- Li2HCl (P4/mmm): PBEsol (remark: doubtful: the cell and its end members may not have kept one structure) mixing energy relative to LiCl and LiH in the Fm-3m structure 123.0 meV/atom
- Li4H3Cl (Pm-3m): PET-OMAD-S (machine-learned potential) (remark: doubtful: the cell and its end members may not have kept one structure) mixing energy relative to LiCl and LiH in the Fm-3m structure 132.8 meV/atom